Calculated properties

## reaction Mo((CH3)3CN)2(N(CH3)2)2* → Mo(CH3C(CH2)(CH3)N)((CH3)3CN)(N(CH3)2)2* + H* on Si-terminated Mo3Si(110)
harmonic transition-state theory on r²SCAN+rVV10//rev-vdW-DF2 results
remark: the same calculation in rev-vdW-DF2 missed its lab check on barriers
log10(k_f/s⁻¹) at 200 °C: -4.7
log10(k_f/s⁻¹) at 300 °C: -1.6
log10(k_f/s⁻¹) at 400 °C: 0.6

## cyclo[C(CH3)(O)CHCCCH]_ad → CH3C(O)CHCCCH_ad on the (100) surface of Rh
harmonic transition-state theory on rev-vdW-DF2 results
remark: this method missed its lab check on barriers
log10(k_f/s⁻¹) at 200 °C: 2.7
log10(k_f/s⁻¹) at 300 °C: 4.7
log10(k_f/s⁻¹) at 400 °C: 6.1
log10(k_−1/s⁻¹), reverse step, T = 300 °C: -3.0

## elementary step SiBrCl3* → SiCl3* + Br* on the Si-terminated ZrSi2(021) surface, axes c < a < b
harmonic transition-state theory on optB88-vdW//rev-vdW-DF2 results
remark: the same calculation in rev-vdW-DF2 missed its lab check on barriers; DFT didn't follow the whole path
log10(k_f/s⁻¹) at 200 °C: 9.7
log10(k_f/s⁻¹) at 300 °C: 10.2
log10(k_f/s⁻¹) at 400 °C: 10.5
log10 of the reverse rate coefficient in s⁻¹ per surface site at 300 °C, for unit coverages of the reacting species: -5.1
log10 of the reactive sticking probability at 300 °C: -2.3

## reaction Hf(NH2)(Cp)* → Hf(NH2)* + (Cp)* on Hf/N-terminated HfN(100)
harmonic transition-state theory on rev-vdW-DF2 results
remark: this method missed its lab check on barriers; the saddle has no imaginary mode on a rigid slab; close to its periodic image, so may depend on the cell's size; DFT didn't follow the whole path
log10(k_f/s⁻¹) at 200 °C: -6.0
log10(k_f/s⁻¹) at 300 °C: -2.7
log10(k_f/s⁻¹) at 400 °C: -0.3
log10 of the reverse rate coefficient in s⁻¹ per surface site at 300 °C, for unit coverages of the reacting species: 7.6

## reaction Hf(CH3)2Cp2* → Hf(cyclo[CCHCHCHCH])(CH3)2(Cp)* + H* on Si-terminated HfSi(210) (axes b < c < a)
harmonic transition-state theory on optB88-vdW//rev-vdW-DF2 results
remark: the same calculation in rev-vdW-DF2 missed its lab check on barriers
log10(k_f/s⁻¹) at 200 °C: 3.7
log10(k_f/s⁻¹) at 300 °C: 5.3
log10(k_f/s⁻¹) at 400 °C: 6.4
log10 of the reactive sticking probability at 300 °C: -1.3

## the reaction CHNH2* → CHNH* + H* on Al/Cu-terminated θ-CuAl2(101)
harmonic transition-state theory on optB88-vdW//rev-vdW-DF2 results
remark: the same calculation in rev-vdW-DF2 missed its lab check on barriers
log10(k_f/s⁻¹) at 200 °C: 4.0
log10(k_f/s⁻¹) at 300 °C: 5.6
log10(k_f/s⁻¹) at 400 °C: 6.8
log10 of the reverse rate coefficient in s⁻¹ per surface site at 300 °C, for unit coverages of the reacting species: 2.3

## surface reaction SiH2I2_ads → SiHI2_ads + H_ads on Ti5Si3(0001), Si/Ti termination
harmonic transition-state theory on RPBE//rev-vdW-DF2 results
remark: the program warned about an electronic state; an adsorbate has partly split; the barrier may be too low, as DFT didn't follow the whole path; it probably has a faster way to split
log10(k_f/s⁻¹) at 200 °C: 9.4
log10(k_f/s⁻¹) at 300 °C: 10.0
log10(k_f/s⁻¹) at 400 °C: 10.5

## the reaction cyclo[C(CH3)(SiCl3)CHCHCHCH]* → (MeCp)* + SiCl3* on Sc/Si-terminated ScSi(010) (axes c < a < b)
harmonic transition-state theory on RPBE//rev-vdW-DF2 results
remark: the path may rise further; the barrier may be far too high, as the path may not begin at the reactant's lowest pose; only an estimate, as no saddle converged; the reactant is unbound in this method, so this means little
log10(k_f/s⁻¹) at 200 °C: 10.3
log10(k_f/s⁻¹) at 300 °C: 10.8
log10(k_f/s⁻¹) at 400 °C: 11.1

## the reaction CF3C(O)CO* → CC(CF3)O* + O* on Ir(100)
harmonic transition-state theory on optB88-vdW//rev-vdW-DF2 results
remark: the same calculation in rev-vdW-DF2 missed its lab check on barriers
log10(k_f/s⁻¹) at 200 °C: 2.9
log10(k_f/s⁻¹) at 300 °C: 4.6
log10(k_f/s⁻¹) at 400 °C: 5.8
log10 of the reverse rate coefficient in s⁻¹ per surface site at 300 °C, for unit coverages of the reacting species: 4.8

## Al(CH3)2Cl2(ads) → Al(CH3)Cl2(ads) + CH3(ads) on NiAl(100) with Al termination
harmonic transition-state theory on optB88-vdW//rev-vdW-DF2 results
remark: the same calculation in rev-vdW-DF2 missed its lab check on barriers; the barrier may be too low, as DFT didn't follow the whole path
log10(k_f/s⁻¹) at 200 °C: 8.2
log10(k_f/s⁻¹) at 300 °C: 8.5
log10(k_f/s⁻¹) at 400 °C: 8.7
log10 of the reverse rate coefficient in s⁻¹ per surface site at 300 °C, for unit coverages of the reacting species: -0.1

## reaction AlI* → Al* + I* on Al-terminated Al3Ta(110) precovered with 17.2 Al per nm², periodic surface cell of 1.4 square nanometres
harmonic transition-state theory on optB88-vdW//rev-vdW-DF2 results
remark: the same calculation in rev-vdW-DF2 missed its lab check on clean surfaces' barriers; the surface itself rearranges
log10(k_f/s⁻¹) at 200 °C: 9.3
log10(k_f/s⁻¹) at 300 °C: 9.9
log10(k_f/s⁻¹) at 400 °C: 10.3
log10 of the reverse rate coefficient in s⁻¹ per surface site at 300 °C, for unit coverages of the reacting species: 10.6
log10 of the reactive sticking probability at 300 °C: 0.0

## reaction Co(acac)3* → Co(CH3C(O)CHC(CH2)O)(acac)2* + H* on Si-terminated CoSi2(111) precovered with 2.0 acac per nm², 1.49 nm² cell, acac: acetylacetonate
harmonic transition-state theory on rev-vdW-DF2 results
remark: this method missed its lab check on clean surfaces' barriers; may be too fast, as any rise to the separated fragments isn't counted
log10(k_f/s⁻¹) at 200 °C: -0.3
log10(k_f/s⁻¹) at 300 °C: 1.8
log10(k_f/s⁻¹) at 400 °C: 3.3
decadic logarithm of the reactive sticking coefficient at 300 °C in the absence of blocking by the layer: -9.7

## the reaction MoCl5* → MoCl4* + Cl* on Mo(321) precovered with 10.8 H per nm², 1.11 nm² cell
harmonic transition-state theory on optB88-vdW//rev-vdW-DF2 results
remark: the same calculation in rev-vdW-DF2 missed its lab check on clean surfaces' barriers; it may split as it lands; the saddle has no imaginary mode on a rigid slab; the layer rearranges into a higher form than its reference, and a lower one may exist; may be too fast, as any rise to the separated fragments isn't counted; further bonds break past the saddle
log10(k_f/s⁻¹) at 200 °C: 9.8
log10(k_f/s⁻¹) at 300 °C: 10.3
log10(k_f/s⁻¹) at 400 °C: 10.6

## reaction Al(CH3CH(CH2)CH3)3I* + Cu* → Al(CH3CH(CH2)CH3)2I* + Cu(CH3CH(CH2)CH3)* on Al/Cu-terminated η2-CuAl(001) (axes b < c < a)
harmonic transition-state theory on rev-vdW-DF2 results
remark: this method missed its lab check on barriers; DFT didn't follow the whole path
log10(k_f/s⁻¹) at 200 °C, per site at unit coverages: 8.1
log10(k_f/s⁻¹) at 300 °C, per site at unit coverages: 8.9
log10(k_f/s⁻¹) at 400 °C, per site at unit coverages: 9.4
log10 of the reverse rate coefficient in s⁻¹ per surface site at 300 °C, for unit coverages of the reacting species: 0.9

## the reaction SiH4* → SiH3* + H* on Ni-terminated δ-Ni2Si(100) (axes b < a < c) precovered with 13.4 Si per nm², 1.05 nm² cell
harmonic transition-state theory on rev-vdW-DF2 results
remark: this method missed its lab check on clean surfaces' barriers; the surface itself rearranges
log10(k_f/s⁻¹) at 200 °C: 5.8
log10(k_f/s⁻¹) at 300 °C: 6.7
log10(k_f/s⁻¹) at 400 °C: 7.4
log10 of the reverse rate coefficient in s⁻¹ per surface site at 300 °C, for unit coverages of the reacting species: -3.1
log10 of the reactive sticking probability at 300 °C: -4.7

## reaction Ru(C2H5)(Cp)* → Ru(C2H5)* + (Cp)* on Ru(10-15)
harmonic transition-state theory on r²SCAN+rVV10//rev-vdW-DF2 results
remark: the same calculation in rev-vdW-DF2 missed its lab check on barriers; an adsorbate's ring lies on the surface, and has nearly left its metal
log10(k_f/s⁻¹) at 200 °C: 11.2
log10(k_f/s⁻¹) at 300 °C: 11.5
log10(k_f/s⁻¹) at 400 °C: 11.8

## the reaction ZrI4* + H* → ZrI3* + HI* on Al-terminated D023-ZrAl3(110)
harmonic transition-state theory on RPBE//rev-vdW-DF2 results
remark: the saddle is only one stage's, and another may be higher; DFT didn't follow the whole path
log10(k_f/s⁻¹) at 200 °C, per site at unit coverages: -9.1
log10(k_f/s⁻¹) at 300 °C, per site at unit coverages: -5.1
log10(k_f/s⁻¹) at 400 °C, per site at unit coverages: -2.3
log10 of the reverse rate coefficient in s⁻¹ per surface site at 300 °C, for unit coverages of the reacting species: 7.9

## reaction Ru(C6H6)(chd)* → Ru(cyclo[CH2CHCHCHCHCH])(C6H6)* + H* on Al-terminated RuAl(100) precovered with 16.1 H per nm², 1.61 nm² cell, chd: 1,3-cyclohexadiene
harmonic transition-state theory on RPBE//rev-vdW-DF2 results
remark: DFT didn't follow the whole path; may be too fast, as any rise to the separated fragments isn't counted
log10(k_f/s⁻¹) at 200 °C: -8.2
log10(k_f/s⁻¹) at 300 °C: -4.5
log10(k_f/s⁻¹) at 400 °C: -1.9

## SiH3Cl* dissociating into SiH2Cl* and H* on Ru/Si-terminated RuSi (CsCl type) (110) precovered with 3.1 PF3 per square nanometre, periodic surface cell of 0.97 square nanometres
harmonic transition-state theory on rev-vdW-DF2 results
remark: this method missed its lab check on clean surfaces' barriers; it may split as it lands
log10(k_f/s⁻¹) at 200 °C: 11.1
log10(k_f/s⁻¹) at 300 °C: 11.4
log10(k_f/s⁻¹) at 400 °C: 11.7

## reaction NiCpN* → Ni(Cp)* + N* on Al-terminated Ni2Al3(10-11)
harmonic transition-state theory on rev-vdW-DF2 results
remark: this method missed its lab check on barriers
log10(k_f/s⁻¹) at 200 °C: 8.0
log10(k_f/s⁻¹) at 300 °C: 8.9
log10(k_f/s⁻¹) at 400 °C: 9.5
log10 of the reverse rate coefficient in s⁻¹ per surface site at 300 °C, for unit coverages of the reacting species: -6.3

## reaction Al(CH3)2Cl* → Al(CH3)Cl* + CH3* on Al/Sc-terminated Al3Sc(111) precovered with 2.5 Me-amd per nm², 2.03 nm² cell, Me-amd: N,N'-dimethylacetamidinate
harmonic transition-state theory on RPBE//rev-vdW-DF2 results
remark: the layer rearranges into a higher form than its reference, and a lower one may exist; may be too fast, as any rise to the separated fragments isn't counted; the reactant is unbound in this method, so this means little
log10(k_f/s⁻¹) at 200 °C: 1.3
log10(k_f/s⁻¹) at 300 °C: 3.2
log10(k_f/s⁻¹) at 400 °C: 4.5

## reaction Si2Cl6* → SiCl2SiCl3* + Cl* on Si-terminated tetragonal MoSi2(112) precovered with 3.2 N(CH3)2 per nm², periodic surface cell of 1.24 square nanometres
harmonic transition-state theory on RPBE//rev-vdW-DF2 results
remark: the barrier may be too low, as DFT didn't follow the whole path; may be too fast, as any rise to the separated fragments isn't counted; the reactant is unbound in this method, so this means little
log10(k_f/s⁻¹) at 200 °C: 2.6
log10(k_f/s⁻¹) at 300 °C: 4.5
log10(k_f/s⁻¹) at 400 °C: 5.8

## elementary step WO(C2H5)F3* + * → WOF3* + C2H5* on W(110)
harmonic transition-state theory on RPBE//rev-vdW-DF2 results
log10(k_f/s⁻¹) at 200 °C: 6.7
log10(k_f/s⁻¹) at 300 °C: 7.9
log10(k_f/s⁻¹) at 400 °C: 8.7
log10 of the reverse rate coefficient in s⁻¹ per surface site at 300 °C, for unit coverages of the reacting species: -2.4

## the reaction TaHCp2(NH)* → TaHCp2* + NH* on N-terminated ε-TaN(10-11)
harmonic transition-state theory on r²SCAN+rVV10//rev-vdW-DF2 results
remark: the same calculation in rev-vdW-DF2 missed its lab check on barriers
log10(k_f/s⁻¹) at 200 °C: 5.6
log10(k_f/s⁻¹) at 300 °C: 7.0
log10(k_f/s⁻¹) at 400 °C: 7.9

## the reaction Ni(iPr-dad)2* → Ni(CH3CH(CH3)NCHCHNC(CH3)CH3)(iPr-dad)* + H* on Ni/Si-terminated NiSi(111) precovered with 3.9 I per nm², 1.54 nm² cell, iPr-dad: 1,4-diisopropyl-1,4-diazabutadiene
harmonic transition-state theory on optB88-vdW//rev-vdW-DF2 results
remark: the same calculation in rev-vdW-DF2 missed its lab check on clean surfaces' barriers; may be too fast, as any rise to the separated fragments isn't counted
log10(k_f/s⁻¹) at 200 °C: 5.9
log10(k_f/s⁻¹) at 300 °C: 6.8
log10(k_f/s⁻¹) at 400 °C: 7.5

## reaction SiCl* → Cl* + Si* on Si-terminated NiSi2(111) precovered with 15.6 Si per nm², periodic surface cell of 1.15 square nanometres
harmonic transition-state theory on rev-vdW-DF2 results
remark: this method missed its lab check on clean surfaces' barriers; the surface itself rearranges; the barrier may be too high, as the path starts above the reactants' lowest state
log10(k_f/s⁻¹) at 200 °C: 3.5
log10(k_f/s⁻¹) at 300 °C: 5.2
log10(k_f/s⁻¹) at 400 °C: 6.3
log10 of the reverse rate coefficient in s⁻¹ per surface site at 300 °C, for unit coverages of the reacting species: 6.3

## splitting of surface-bound TaF5 into adsorbed TaF4 and one fluorine adatom on the silicon-terminated (10-12) face of TaSi2 precovered with 17.7 tantalum atoms per square nanometer, periodic surface cell of 1.53 square nanometres
harmonic transition-state theory on RPBE//rev-vdW-DF2 results
remark: an adsorbed state may be short-lived; the layer has a lower arrangement that the search missed; the surface itself rearranges; a lower path, on which other bonds change too, may exist; may be too fast, as any rise to the separated fragments isn't counted
log10(k_f/s⁻¹) at 200 °C: 1.6
log10(k_f/s⁻¹) at 300 °C: 3.5
log10(k_f/s⁻¹) at 400 °C: 4.9

## the reaction TiBr4* → TiBr3* + Br* on Si-terminated C54-TiSi2(111) precovered with 17.6 H per nm², 1.36 nm² cell
harmonic transition-state theory on RPBE//rev-vdW-DF2 results
remark: the surface itself rearranges; an adsorbed state may be short-lived; the layer has a lower arrangement that the search missed; the search may have missed a lower arrangement of the layer; may include a further rebuilding of the surface; may be too fast, as any rise to the separated fragments isn't counted; the reactant is unbound in this method, so this means little
log10(k_f/s⁻¹) at 200 °C: 1.0
log10(k_f/s⁻¹) at 300 °C: 3.0
log10(k_f/s⁻¹) at 400 °C: 4.4

## the reaction dmap* + HCOOH* → Hdmap* + HCOO* on Cu(111), Hdmap: 1-dimethylamino-2-propanol, dmap: 1-dimethylamino-2-propoxide
harmonic transition-state theory on RPBE//rev-vdW-DF2 results
remark: no saddle, as the path falls straight to the products
log10(k_f/s⁻¹) at 200 °C, per site at unit coverages: 12.3
log10(k_f/s⁻¹) at 300 °C, per site at unit coverages: 12.3
log10(k_f/s⁻¹) at 400 °C, per site at unit coverages: 12.3
log10 of the reverse rate coefficient in s⁻¹ per surface site at 300 °C, for unit coverages of the reacting species: 9.4